{"formula": "wurtzite ZnSe", "sg": "P63mc", "case": "-0.75% uniaxial strain along [1-100]", "xc": "PET-MAD-S 1.6+D3(BJ) (machine-learned potential)", "energy relative to the unstrained cell [meV/atom]": 0.296, "uniaxial stress, positive in tension [GPa]": -0.582}
{"formula": "L12 Fe3Ge", "case": "uniaxial strain ∥ [001]: +2%", "xc": "r2SCAN meta-GGA", "remark": "doubtful", "energy relative to the unstrained cell [meV/atom]": 1.246, "uniaxial stress, positive in tension [GPa]": 2.357}
{"formula": "Zr4HfSiN2", "sg": "P-6m2", "case": "-1.2% biaxial strain parallel to (0001)", "xc": "MACE-MPA-0 (machine-learned potential)", "energy relative to the unstrained cell [meV/atom]": 3.734, "mean in-plane stress, positive in tension [GPa]": -2.972}
{"formula": "La4SiGeBr4", "sg": "P2/m", "case": "[100], [010] shear strain component = +1.2%", "xc": "rev-vdW-DF2", "energy relative to the unstrained cell [meV/atom]": 0.340, "shear stress [GPa]": 0.274}